First-principles data

compound & system & method & remark & core-level Ni 2p3/2 binding-energy shift (relative to the substrate's own line) [eV] \\
\hline
bare Ni(111) & surface Ni atom (bonded to 9 Ni, and to Cl of the adsorbate; level with the adsorbate-free surface's top heavy atom; one of 3 alike) beside reacted MoO2Cl2 (split into ClMoO2 (on Ni) and Cl (on Ni)), coverage 1.20 per nm² & PBEsol ΔSCF on r2SCAN+rVV10 geometries & its lab check passed, but had no case like this; other products may be lower; about the mean of a spin-split line & -0.24 \\